Calculations on Mn3CoAs4 in P2/m with DFT-r2SCAN yield a bulk resistivity times mean free path along the axis where the product is largest of 18.8 ×10⁻¹⁶ Ω m² and a charge-current spin polarization Pj of 88 %. With DFT-r2SCAN, we obtain for CaLaAuSi3 in Fmmm a bulk resistivity times mean free path along the axis where the product is largest of 31.6 ×10⁻¹⁶ Ω m². With DFT-r2SCAN, we obtain for CaIr4Ga6 in I-42m a bulk resistivity times mean free path along the axis where the product is largest of 28.9 ×10⁻¹⁶ Ω m². Calculations on MnTh2N3 in Immm with DFT-r2SCAN yield a bulk resistivity times mean free path along the axis where the product is largest of 129 ×10⁻¹⁶ Ω m². Calculations on Sr3MgPt3 in Cmcm with DFT-r2SCAN yield a bulk resistivity times mean free path along the axis where the product is largest of 30.1 ×10⁻¹⁶ Ω m². Calculations on V2MoZn in P4/mmm with DFT-r2SCAN yield a bulk resistivity times mean free path along the axis where the product is largest of 33.0 ×10⁻¹⁶ Ω m². With DFT-r2SCAN, we obtain for Sr2Mg4SnGe3 in P-4m2 a bulk resistivity times mean free path along the axis where the product is largest of 366 ×10⁻¹⁶ Ω m². With DFT-r2SCAN, we obtain for Y2Ni15Zn2 in R-3m a bulk resistivity times mean free path along the axis where the product is largest of 15.8 ×10⁻¹⁶ Ω m² and a charge-current spin polarization Pj of 50 %.